DFT results

bare Ru(0001), reaction Ru(EtCp)2 → C14H17Ru* + H* (by C-H scission; Ru(EtCp)2 = bis(ethylcyclopentadienyl)ruthenium) at a full inhibitor layer of methanesulfonic acid (bound by MeSO3H → CH3SO3* + ½ H2; 5.7 per nm²), less one molecule per cell,, 1.57 nm² cell, gas at 10 Pa; transition-state theory on rev-vdW-DF2//r2SCAN+rVV10 (remark: not checked against measurements; assumes that the H is carried off; with estimated vibrations); log10 of the net rate per site in s⁻¹, ignoring competing reactions (150 °C) -9.8; log10 of the net rate per site in s⁻¹, ignoring competing reactions (250 °C) -8.2; log10 of the net rate per site in s⁻¹, ignoring competing reactions (350 °C) -7.1
SiOCH, modeled as methylated amorphous SiO2 with 2.8 Si-CH3 and 1.4 OH per nm², reaction O-H* + Ru(EtCp)(dmpd) → O-Ru(EtCp)* + Hdmpd (Ru(EtCp)(dmpd) = (2,4-dimethylpentadienyl)(ethylcyclopentadienyl)ruthenium) at a full inhibitor layer of butylphosphonic acid (bound by BuPO3H2 + OH* → PC4H10O3* + H2O; 0.7 per nm²), 10 Pa gas pressure, 1.45 nm² cell; transition-state theory on rev-vdW-DF2//r2SCAN+rVV10 (remark: not checked against measurements; from a constrained structure, not a true saddle; one patch of a glass that a learned potential made; the slab may have a lower form; the top may be a constrained point on the way into the layer; with estimated vibrations); log10 of the net rate per site in s⁻¹, ignoring competing reactions (150 °C) -18.4; log10 of the net rate per site in s⁻¹, ignoring competing reactions (250 °C) -15.2; log10 of the net rate per site in s⁻¹, ignoring competing reactions (350 °C) -12.9
amorphous Si3N4 with surface densities of 4.3 NH2 and 4.3 NH per nm², reaction N-H* + SiPh(OMe)3 → N-SiPh(OMe)2* + MeOH (SiPh(OMe)3 = trimethoxy(phenyl)silane), 10 Pa gas pressure, 1.16 nm² cell; transition-state theory on HSE06-D3(BJ)//r2SCAN+rVV10 (remark: r2SCAN+rVV10 missed its lab check on sticking probabilities; its edge-sharing tetrahedra may be unusually reactive; one patch of a glass that a learned potential made; the adsorbed and transition states count from slightly different forms of the surface; the slab has a lower form); log10 of the net rate per site in s⁻¹, ignoring competing reactions (150 °C) -5.8; log10 of the net rate per site in s⁻¹, ignoring competing reactions (250 °C) -5.4; log10 of the net rate per site in s⁻¹, ignoring competing reactions (350 °C) -5.1; log10 of the net rate per site in s⁻¹, ignoring competing reactions (450 °C) -4.9
W(110) (clean surface), reaction HfCpCl3 → C5H4Cl3Hf* + H* (by C-H scission; HfCpCl3 = trichloro(cyclopentadienyl)hafnium), 10 Pa gas pressure, 1.13 nm² cell; transition-state theory on r2SCAN+rVV10 (remark: this method missed its lab check on sticking probabilities; a lower path may exist; the adsorbed molecule has a nearly broken bond; with estimated vibrations); log10 of the net rate per site in s⁻¹, ignoring competing reactions (150 °C) 4.1; log10 of the net rate per site in s⁻¹, ignoring competing reactions (250 °C) 4.1; log10 of the net rate per site in s⁻¹, ignoring competing reactions (350 °C) 4.1; log10 of the net rate per site in s⁻¹, ignoring competing reactions (450 °C) 4.0
amorphous Al2O3 with 7.2×10¹⁴ OH/cm², reaction O-H* + Mo(NMe2)4 → O-Mo(NMe2)3* + HNMe2 (Mo(NMe2)4 = tetrakis(dimethylamido)molybdenum) at a full inhibitor layer of aniline (bound by aniline + OH* → C6H6N* + H2O; 4.5 per nm²), less one molecule per cell,, 10 Pa gas pressure, 1.11 nm² cell; transition-state theory on r2SCAN+rVV10 (remark: not checked against measurements; from a constrained structure, not a true saddle; one patch of a glass that a learned potential made; the final products' energy is unknown; the slab has a lower form; with estimated vibrations); log10 of the net rate per site in s⁻¹, ignoring competing reactions (150 °C) -55.1; log10 of the net rate per site in s⁻¹, ignoring competing reactions (250 °C) -45.6; log10 of the net rate per site in s⁻¹, ignoring competing reactions (350 °C) -39.1
amorphous HfO2 with 6.7×10¹⁴ OH/cm², reaction CH3O3S* + H* → MeSO3H at a full inhibitor layer of methanesulfonic acid (bound by MeSO3H + OH* → CH3SO3* + H2O; 4.2 per nm²), surface cell area 1.19 nm²; transition-state theory on rev-vdW-DF2//r2SCAN+rVV10 (remark: r2SCAN+rVV10 missed its lab check on layers' densities and losses; a higher saddle may lie on the way; one patch of a glass that a learned potential made; the loss may only thin the layer); log10 of the net rate per site in s⁻¹, ignoring competing reactions (150 °C) -4.2; log10 of the net rate per site in s⁻¹, ignoring competing reactions (250 °C) 0.2; log10 of the net rate per site in s⁻¹, ignoring competing reactions (350 °C) 3.1; log10 of the net rate per site in s⁻¹, ignoring competing reactions (450 °C) 5.2
Cu(111) (clean surface), reaction Ru(tmm)(CO)3 → Ru(tmm)(CO)2* + CO* (Ru(tmm)(CO)3 = tricarbonyl(trimethylenemethane)ruthenium) at a full inhibitor layer of methanesulfonic acid (bound by MeSO3H → CH3SO3* + ½ H2; 5.4 per nm²), 10 Pa gas pressure, 1.48 nm² cell; transition-state theory on rev-vdW-DF2//r2SCAN+rVV10 (remark: not checked against measurements; a higher saddle may lie on the way; a surface atom is drawn up, over an unknown barrier; an unconfirmed saddle; the inhibitors move aside, over an unknown barrier; the product can fall back, so it assumes a further step that takes 1 s; the reference layer relaxed to a lower form; with estimated vibrations); log10 of the net rate per site in s⁻¹, ignoring competing reactions (150 °C) -28.5; log10 of the net rate per site in s⁻¹, ignoring competing reactions (250 °C) -25.6; log10 of the net rate per site in s⁻¹, ignoring competing reactions (350 °C) -23.5